the B interstitial at the (211) twin boundary of C11b-type MoSi$_2$ (most stable site, solute coverage of 1 atom per 0.85 nm²) was studied in r2SCAN meta-GGA, where its Bader charge of the B solute equals -2.32 e.